Simulation summary

According to r²SCAN+rVV10, tricarbonyl(1,3-cyclohexadiene)ruthenium adsorbed on a full inhibitor layer of butylphosphonic acid (bound by BuPO3H2 + OH* → PC4H10O3* + H2O; 3.4 per nm²) on amorphous SiO2 with 4.1 OH per nm² (1.45 nm² cell) (remark: one patch of a glass that a learned potential made; the slab has a lower form) has a shortest distance from the molecule's O to an inhibitor's H of 2.46 Å, a height of the precursor's Ru above the undisturbed layer's top heavy atom of 0.2 Å and a net Bader charge of the adsorbed molecule of -0.01 e.
According to r²SCAN+rVV10, tetraisopropoxohafnium adsorbed on a full inhibitor layer of butanethiol (bound by BuSH → C4H9* + S* + ½ H2; 2.7 per nm²) on bare W(110) slab (1.48 nm² supercell) has a shortest distance from the molecule's O to an inhibitor's H of 2.38 Å, a height of the precursor's Hf above the undisturbed layer's top heavy atom of 2.1 Å and a net Bader charge of the adsorbed molecule of 0.00 e.